DFT results

r2SCAN run on titanium manganese germanide (Ti₂Mn₃Ge) (space group P6₃/mmc, #194) finished: volume-normalized absorption cross section of a small nanosphere in water (400–700 nm) = 12 μm²/μm³, volume-normalized absorption cross section of a small nanosphere in water (700–1350 nm) = 4.0 μm²/μm³
r²SCAN+rVV10 run on Sn6As2Te3Se (space group C2/m) finished: volume-normalized absorption cross section of a small nanosphere in water (400–700 nm) = 8.2 μm²/μm³, volume-normalized absorption cross section of a small nanosphere in water (700–1350 nm) = 2.1 μm²/μm³
r2SCAN run on Ta3Sb (space group Pm-3n) finished: volume-normalized absorption cross section of a small nanosphere in water (400–700 nm) = 9.4 μm²/μm³, volume-normalized absorption cross section of a small nanosphere in water (700–1350 nm) = 4.0 μm²/μm³
r²SCAN+rVV10 run on La₆AsP₂Te₃ (space group C2/m, #12) finished: volume-normalized absorption cross section of a small nanosphere in water (400–700 nm) = 7.5 μm²/μm³, volume-normalized absorption cross section of a small nanosphere in water (700–1350 nm) = 17 μm²/μm³